Simulation summary

At the DFT (PBE) level, ordered In₀.₅Al₀.₅N [No. 156] shows a heat of formation of -0.53 eV per atom.
At the r²SCAN+rVV10 level, ZrTiO4 [I-4m2] shows a heat of formation of -3.56 eV per atom. Experimentally, ZrTiO4 (Pbcn) has a formation enthalpy of -2024.1 kJ/mol (298 K).
At the DFT (r2SCAN) level, Ni₆PtPd [No. 25] (ferromagnetic configuration) (remark: doubtful: it includes the strain energy of another functional's geometry) shows a heat of formation of 0.01 eV per atom.
At the DFT (PBE) level, ScGaAl2N4 [P3m1] shows a hole effective mass (harmonic mean over directions) of 0.656 m0, a modulus of rigidity (Hill average) of 75.06 GPa, a polycrystalline Young's modulus (Hill) of 196.0 GPa, a single-crystal elastic constant C11 of 299.6 GPa and a single-crystal elastic constant C12 of 108.6 GPa.
According to rSCAN, MoW₅N₆ [No. 44] ((001) biaxial strain, ε = +4.5%) has a calculated band-gap energy of 0.00 eV.
According to DFT (LDA), BiSbTe2 [P3m1] has a volume per atom of 32.1 Å³/atom.
At the DFT (r2SCAN) level, carbon dioxide [No. 180] shows a heat of formation of -0.65 eV per atom.
According to HSE06@PBE, Zn₂MgCdSe₄ [No. 111] ((110) biaxial strain, ε = +2.4%) has a calculated smallest valence-to-conduction band gap at the same k-point of 1.827 eV.
According to DFT (PBE), Al₄Cu₃Pt [No. 123] (remark: doubtful: it includes the strain energy of another functional's geometry) has a heat of formation of -0.37 eV per atom.
According to DFT (PBEsol), HfZr2TaSe8 [C2/m] (remark: doubtful: it includes the strain energy of another functional's geometry) has a heat of formation of -1.19 eV per atom.
According to PET-OMAD-S (machine-learned potential), AlMoTi₂C₂ [No. 186] (at 5 GPa) has a volume per atom of 11.8 Å³/atom.
At the DFT (LDA) level, GaHgSSe [No. 160] (cell parameters taken from InGaSSe) shows a mean density of states in a window of roughly ±0.2 eV centred on EF of 0.554 states/eV per atom.
According to DFT (PBE), Sn₂Cu₃Pd₃ [No. 160] has a mean density of states in a window of roughly ±0.2 eV centred on EF of 0.339 states/eV per atom.
According to PBE+U, Pd₃Mn₄YO₁₂ [No. 204] has a heat of formation of -1.79 eV per atom.
At the DFT (PBEsol) level, cubic perovskite caesium cadmium fluoride shows a calculated band-gap energy of 3.10 eV.
At the DFT (PBEsol) level, ZnMgSbI [No. 156] (cell parameters taken from MgZnAsI) shows an average distance from each atom to its closest neighbor of 2.574 Å and an average of the 4 shortest interatomic distances from the Sb site of 2.548 Å.
According to DFT (PBE), Bi₂Au [No. 225] has a B0 of 65 GPa.
At the DFT (PBEsol) level, InGaN2 [P3m1] shows a single-crystal elastic constant C33 of 308.5 GPa and a single-crystal elastic constant C44 of 59.81 GPa.
At the DFT (LDA) level, Hf3ZrO8 [Pmm2] shows a volume per atom of 10.6 Å³/atom.
According to DFT (PBE), a sheet of HfZrSe2Te2 (+1.5% biaxial strain in its plane) has a valence band maximum below the vacuum level of 4.92 eV.
At the DFT (PBE) level, Al₈Ni₄Y [No. 139] shows a heat of formation of -0.59 eV per atom.
At the DFT (PBEsol) level, AlYN₂ [No. 6] shows a volume per atom of 11.7 Å³/atom.
At the rev-vdW-DF2 level, Ge₂Sc₂S₅ [No. 164] shows a calculated band-gap energy of 0.94 eV.
According to SevenNet-l3i5+D3(BJ) (machine-learned potential), AuLi₂F₅ [No. 63] (remark: doubtful: it relaxed to a cell whose proportions differ from the given one's by over 8%) has a heat of formation of -1.99 eV per atom.
According to rSCAN, magnesium silicon arsenide [No. 166] ((0001) biaxial strain, ε = +3%) has a volume per atom of 19.5 Å³/atom.
According to PET-OMat-S (machine-learned potential), ZnNiTa₆ [No. 200] has a volume per atom of 16.9 Å³/atom.
According to DFT (PBE), V₂CoC₂ [No. 58] has a heat of formation of -0.11 eV per atom.
At the DFT (PBE) level, TaScBa₂O₆ [No. 38] shows an electron effective mass of 0.76 m0.
At the MACE-MPA-0 (machine-learned potential) level, GeS [P63mc] (remark: doubtful: it includes the strain energy of another functional's geometry) shows a relative total energy (Cmcm phase taken as zero) of 126.9 meV per atom.
According to MACE-MPA-0 (machine-learned potential), Nb₆CN₂ [No. 162] (P3̄1m configuration, 67% heteroatomic pairs) has an energy relative to the P312 ordering of 14.10 meV per atom.
At the EAM (force field) level, NiPt₂Co [No. 65] (remark: not the ground state) shows a B0 of 224 GPa.
At the DFT (PBE) level, ZnBaRb₂F₆ [No. 123] (remark: doubtful) shows a hole effective mass (harmonic mean over directions) of 1.005 m0.